Computed values

YCo2P2 (space group P4/nmm) by DFT (r2SCAN) => volume 14 Å^3/atom
Sr<sub>9</sub>In<sub>4</sub> (space group I4/m) by DFT (r2SCAN) => volume 40 Å^3/atom